[rev-vdW-DF2] reaction Ti(N(CH3)2)3(Cp)* → Ti(N(CH3)2)3* + (Cp)* on Si-terminated C54-TiSi2(111) (remark: this method missed its lab check; a much lower path may exist; DFT didn't follow the whole path): activation barrier from the adsorbed reactant = 1.17 eV, energy of the transition state relative to the gas-phase reactant = -0.07 eV